Simulation summary

Within a mean-field microkinetic model on optB88-vdW//rev-vdW-DF2 (worse than guessing on published processes), Mo<sub>5</sub>Si<sub>3</sub> growth on the Si-terminated Mo<sub>5</sub>Si<sub>3</sub>(110) surface by thermal ALD with sequential pulses of Mo(N(CH<sub>3</sub>)<sub>2</sub>)4 and then SiH<sub>3</sub>N(CH<sub>3</sub>)<sub>2</sub> (doses: 10 Pa for 2 s then 100 Pa for 10 s, with 5 s purges) (remark: this model missed its lab check; growth from the precursor alone may be false; the model has no sink for the precursor's carbon, so any that stays limits growth; saturation is unsure, as dense layers rebuild the surface; no growth of Mo5Si3, with solid C favoured; that may be false, as this functional puts deposition too far uphill; the precursor alone deposits more if its residues can form a compound; not yet steady) is found to have a net GPC (Mo, 300 °C) of 0.12 atoms/nm², a net GPC (Si, 300 °C) of 0.23 atoms/nm², a net GPC (Mo, 400 °C) of 0.098 atoms/nm² and a net GPC (Si, 400 °C) of 0.20 atoms/nm². Within binary-encounter-Bethe (BEB) theory on G0W0 levels//ωB97X-D3(BJ), gaseous IrMeCl (name: chloro(methyl)iridium) (remark: not checked against measurements; a ground state's spin is unsure) is found to have a k<sub>iz</sub> (Maxwellian, T<sub>e</sub> = 2 eV) of 6.4e-16 m³/s, a k<sub>iz</sub> (Maxwellian, T<sub>e</sub> = 3 eV) of 4.4e-15 m³/s, a k<sub>iz</sub> (Maxwellian, T<sub>e</sub> = 5 eV) of 2.5e-14 m³/s and a k<sub>iz</sub> (Maxwellian, T<sub>e</sub> = 10 eV) of 1.1e-13 m³/s. the surface reaction Ni(CH<sub>2</sub>CHCH<sub>2</sub>)<sub>2</sub>(a) → Ni(CH<sub>2</sub>CHCH<sub>2</sub>)(a) + CH<sub>2</sub>CHCH<sub>2</sub>(a) over Ni-terminated Ni<sub>2</sub>Si(100) (δ phase, axes b < a < c) was studied in rev-vdW-DF2 (remark: this method missed its lab check), where its forward barrier E<sub>a</sub>,fwd, referenced to the adsorbed reactant equals 0.34 eV. Within HSE06-D3(BJ)//r2SCAN+rVV10 with a CCSD(T) cluster correction, the reaction O-Sn(OMe)3* + NH3 → O-Sn(NH2)(OMe)2* + MeOH (co-reactant's ligand exchange; following O-H* + Sn(OMe)4 → O-Sn(OMe)3* + MeOH; the grafted Sn is bonded to one O and one OH of the surface) on (101) face of α-cristobalite (SiO<sub>2</sub>) bearing 4.9 single silanols (≡Si–OH) per square nanometre (1.63 nm² supercell) (remark: r2SCAN+rVV10 missed its lab check on barriers) is found to have an activation energy E<sub>a</sub> measured from the adsorbed state of 0.76 eV, a transition state energy E<sub>TS</sub> referenced to the non-interacting reactants of -0.32 eV, a reverse activation barrier E<sub>a</sub>,r with respect to the adsorbed products of 0.13 eV and an effective barrier with desorption included (largest climb from any state to a later one along the reaction path) of 1.50 eV. A Ga atom (bonded to 4 O at 1.81 to 1.92 Å) in amorphous Ga-Zn oxide (Ga:Zn = 5:1) (defect-free, quenched sample 6) was studied in HSE06 on r2SCAN geometries (remark: such values missed their lab check; a learned potential made the glass), where its NQCC C_Q for Ga-71 equals -21.5 MHz. the bond scission of adsorbed BHI<sub>2</sub> that gives BHI* and I* on molybdenum (110) was studied in optB88-vdW//rev-vdW-DF2 (remark: the same calculation in rev-vdW-DF2 missed its lab check; no saddle, as the path falls straight to the products; further bonds break past the saddle), where its top of the proposed energy profile, referenced to the adsorbed reactant equals 0.08 eV and its maximum energy along the proposed reaction path, relative to the gas-phase reactant equals -1.29 eV. Within HSE06 on r2SCAN geometries, an O atom (bonded to 3 Ga at 1.86 to 2.02 Å) (the lower in coupling of 2 such) in glassy Ga<sub>2</sub>O<sub>3</sub> (non-defective cell, melt-quench realization 6) (remark: such values missed their lab check; a learned potential made the glass) is found to have a C_Q(¹⁷O) of 5.28 MHz. Within r2SCAN+rVV10 with HSE06 band edges, Te on Se's site in Ge4SeS3 (P-1) (an ordered alloy, in the growth that favours it most, with chemical potentials relative to the elements of -0.13 eV for Te and -0.48 eV for Se) (remark: not checked against measurements) is found to have a formation energy (charge 0, Fermi level at VBM) of 0.31 eV and a ΔH<sub>f</sub> (E<sub>F</sub> = E<sub>VBM</sub> + E<sub>g</sub>/2) of 0.31 eV. Within r2SCAN+rVV10//rev-vdW-DF2, CH<sub>3</sub>CH<sub>2</sub>O on the Ru(0001) surface at a hexafluoroacetylacetonate precoverage of 1.3 nm⁻² (1.59 nm² cell, hfac: hexafluoroacetylacetonate) (remark: the same calculation in rev-vdW-DF2 missed its lab check on clean surfaces) is found to have a formation energy relative to CH<sub>4</sub>(g), H<sub>2</sub>O(g) and H<sub>2</sub>(g) of 0.56 eV. Within r2SCAN, Zn incorporated on the Nb sublattice in niobium(IV) carbide (No. 225) is found to have a Zn Bader charge of 1.08 e, a local magnetic moment on Zn of 0 Bohr magnetons, an Ω<sub>rel</sub> of -0.7 Å³ and a closest Zn-C contact of 2.25 Å. The reaction Br(g) → Br(surface) on rhodium (100) surface, bare before adsorption, with 10.5 × 10¹⁴ Br atoms/cm² adsorbed (1.15 nm² surface cell) was studied in rev-vdW-DF2//r2SCAN+rVV10 (remark: r2SCAN+rVV10 missed its lab check; a rebuilt layer, which a real surface needn't reach; r2SCAN+rVV10's magnetism here may be an artefact), where its mean energy change of the reaction on going from zero to this coverage equals -2.80 eV. a free-standing (011) film of 4 cation layers cut from polar orthorhombic (Pca21) HfO2 (polar axis c, 1×2 cell, with 1 × (O²⁻ added on the positive face and O²⁻ taken off on the negative face) per 74 Å² cell, faces named by its polarization as cut) was studied in HSE06 on r2SCAN+rVV10 geometries (remark: not checked against measurements; the film left that phase as it relaxed, and what it became depends on the search; the bare film is only metastable), where its formation energy per surface charge pair, referenced to the bare film (negative values are favorable) equals -2.720 eV. Within r2SCAN ΔSCF, the complex formed by Si incorporated on the Sb sublattice and a Sb-site vacancy in zinc-blende gallium(III) antimonide (No. 216) (charge 0, atom: Sb with 4 Ga at 2.61 to 2.68 Å, 4.4 Å from the defect) (remark: such values missed their lab check, which had only other elements; one k-point can split like atoms by about 0.3 eV) is found to have a Sb 3d core-level binding energy shift from the defect-free crystal of 0.12 eV, an initial-state contribution to the Sb 3d core-level shift relative to the perfect crystal of 0.13 eV and a core-hole screening component of the antimony 3d XPS chemical shift vs. the defect-free crystal of -0.01 eV. Within PBEsol on rescaled r2SCAN geometries, a suspended (0001)-oriented film, 1.9 nm in thickness, of vanadium disilicide (No. 180) (number of atomic layers N = 9) is found to have a DOS at E<sub>F</sub> of 0.692 states/(eV atom). the second transition state in the aqueous oxidation of the Si-Si bond of SiH3-SiH3 (a cluster model of silicon) by H2O2 (4 further explicit waters, etchant at 1 mol/L, multistep oxidation; at this point: Si-O forms, Si-Si breaks, O-O breaks and H transfer) was studied in ωB97M-V/SMD//B3LYP-D4, where its Wiberg bond order between the central Si and the leaving Si equals 0.74, its IAO charge on the central Si atom equals 0.34 e, its leaving-silicon IAO charge equals 0.63 e and its Wiberg index for the partially formed Si-O bond equals 0.17. Within r2SCAN, a Si vacancy with added 4 H near the interface of Si<sub>3</sub>N<sub>4</sub> on Si(001) (3.8 Å on the silicon side of interface no. 1) (remark: one site in one model; this method missed its lab check) is found to have a Si–H interatomic distance, q = 0 of 1.487 Å, a ν̃_harm(Si-H), charge state 0 of 2186 cm-1, an anharmonic silicon-hydrogen stretching wavenumber, charge 0 of 2112 cm-1, a harmonic ω(Si-D) at charge state 0 of 1573 cm-1 and an anharmonic ν(Si-D), q = 0 of 1535 cm-1.